DFT results

## LiInMo3O8 (space group No. 156), temp. 600 K
r²SCAN+U results
frequency below which heat is carried (50%): 85 cm-1
frequency below which heat is carried (90%): 183 cm-1

## CdBe4Te5 (space group No. 119), temp. 300 K
r²SCAN+rVV10 results
frequency below which heat is carried (50%): 59 cm-1
frequency below which heat is carried (90%): 113 cm-1